H3B3O3 (R3) was studied in r2SCAN+rVV10, where its crystal lattice energy equals 37.2 kJ/mol.